DFT results

r2SCANh predicts that Ti2TaP6TeO24 (R3) has a calculated band gap with spin-orbit coupling of 2.58 eV, a density of 3.51 g/cm³ and an energy above competing phases of 22 meV/atom.
r2SCANh gives Ag15AuGa8B8O32 (I-4, no. 82) a calculated band gap with spin-orbit coupling of 1.19 eV, a density of 6.89 g/cm³ and an energy above competing phases of 92 meV/atom.
r2SCANh gives Mg24Cd6AuGaS32 (P-43m, no. 215) a calculated band gap with spin-orbit coupling of 2.30 eV, a density of 2.88 g/cm³ and an energy above competing phases of 45 meV/atom.
hybrid DFT (HSE06) gives Rb12Zn17GeS24 (C2, no. 5) a calculated band gap with spin-orbit coupling of 2.64 eV.
hybrid DFT (HSE06) predicts that Nb11Mo6ReO48 (P1) has a calculated band gap with spin-orbit coupling of 1.24 eV, a density of 4.62 g/cm³ and an energy above competing phases of 19 meV/atom.
HSE06+D3 predicts that Cd7PdCl12F6 (P312) has a calculated band gap with spin-orbit coupling of 2.95 eV, a density of 4.43 g/cm³ and an energy above competing phases of 9 meV/atom.
hybrid DFT (HSE06) gives CaBi7V8O32 (P1, no. 1) a calculated band gap with spin-orbit coupling of 1.25 eV.
hybrid DFT (HSE06) predicts that Sn12Ge3IrO31F (Fmm2, no. 42) has a calculated band gap with spin-orbit coupling of 0.80 eV, a density of 7.08 g/cm³ and an energy above competing phases of 56 meV/atom.
hybrid DFT (HSE06) predicts that K3Sr16Sm5As2S22 (Immm) (remark: 4f levels left out) has a calculated band gap with spin-orbit coupling of 1.87 eV.
hybrid DFT (HSE06) predicts that Na6Mg2Al2HfSnO12 (C2) has a calculated band gap with spin-orbit coupling of 5.38 eV.
r2SCANh predicts that Ag8Cu7InAl16S32 (Cm, no. 8) has a calculated band gap with spin-orbit coupling of 1.80 eV, a density of 3.73 g/cm³ and an energy above competing phases of 71 meV/atom.
r2SCANh gives Ag15Al16RhSe24S8 (P1, no. 1) a calculated band gap with spin-orbit coupling of 2.04 eV, a density of 4.75 g/cm³ and an energy above competing phases of 26 meV/atom.
hybrid DFT (HSE06) predicts that Ru11TcO47Br (P1, no. 1) has a calculated band gap with spin-orbit coupling of 2.68 eV.
hybrid DFT (HSE06) predicts that NaTl5Sr9O12 (P31m, no. 157) has a calculated band gap with spin-orbit coupling of 2.42 eV.
hybrid DFT (HSE06) predicts that Ag15CuBe8Ge8O32 (C2, no. 5) has a calculated band gap with spin-orbit coupling of 1.60 eV, a density of 6.27 g/cm³ and an energy above competing phases of 43 meV/atom.
r2SCANh predicts that CuMg23Mo7ReN32 (Cm, no. 8) has a calculated band gap with spin-orbit coupling of 2.59 eV, a density of 3.95 g/cm³ and an energy above competing phases of 8 meV/atom.